{"formula": "near-interface H_i at the GaN(0001)/HfO2 interface", "case": "HfO2 on N-face GaN(000-1), interface 2, 2.4 Å deep in the GaN, 1 N neighbours for q = +1, 3 Ga for q = -1", "xc": "HISS", "remark": "one site in one model; its depth differs with its charge; the same calculation in HSE06 missed its lab check", "+1/-1 CTL relative to the GaN VBM [eV]": 3.99}
{"formula": "near-interface V_Ga for SiO2 on polar-face GaN", "case": "interface 2: N-polar GaN(000-1) against SiO2, site 1.2 Å into GaN with 4 N neighbours", "xc": "HISS", "remark": "one site in one model; a metastable level in HSE06; the defect moves or rebonds away from this site; includes a wider rearrangement of the stack; not converged with the cell's size; the same calculation in HSE06 missed its lab check", "0/-1 CTL relative to the GaN VBM [eV]": 2.83, "0/-2 CTL relative to the GaN VBM [eV]": 2.50}
{"formula": "a Ga dangling bond (backed by three N) with added O near the interface of Si3N4 on the polar faces of GaN", "case": "0.6 Å into the GaN from interface 1, the Ga face, (0001), of GaN against Si3N4", "xc": "r²SCAN", "remark": "one site in one model; a metastable level in HSE06; the glass itself may hold the carrier; a lower structure may be missing; the passivant also bonds to other atoms; the defect moves or rebonds away from this site; the same calculation in HSE06 missed its lab check", "0/-1 CTL relative to the GaN VBM [eV]": 0.17}
{"formula": "V_N–H pair near the Al2SiO5/GaN(0001) heterointerface", "case": "1.5 Å deep in GaN, interface 1, Ga-face (0001) GaN/Al2SiO5", "xc": "TASK", "remark": "one site in one model; a metastable level in HSE06; the passivant doesn't stay bonded at the defect; the same calculation in HSE06 missed its lab check", "+1/0 CTL relative to the GaN VBM [eV]": 1.47}
{"formula": "F on N's site with added H near the interface of Al2O3 on GaN(0001)", "case": "6.2 Å into the GaN from interface 1, the Ga face, (0001), of GaN against Al2O3", "xc": "HISS", "remark": "one site in one model; a metastable level in HSE06; its depth differs with its charge; the same calculation in HSE06 missed its lab check", "+3/+2 CTL relative to the GaN VBM [eV]": 2.98, "+2/+1 CTL relative to the GaN VBM [eV]": 0.41}
{"formula": "Ga vacancy point defect near the junction of GaN(0001) and Al0.25Ga0.75N lattice-coherent with it in the plane", "case": "distance 1.6 Å into the Al0.25Ga0.75N from interface 1, Ga-face GaN(0001) against Al0.25Ga0.75N, site coordinated by 4 N", "xc": "HSE", "remark": "one site in one model; a metastable level; the defect moves or rebonds away from this site; a broken-symmetry spin state; this method missed its lab check", "+2/+1 CTL relative to the GaN VBM [eV]": 0.86, "trap depth below the GaN conduction band edge, +2/+1 transition [eV]": 2.35, "+2/+1 CTL relative to the Al0.25Ga0.75N VBM [eV]": 1.06, "trap depth below the Al0.25Ga0.75N conduction band edge, +2/+1 transition [eV]": 2.66}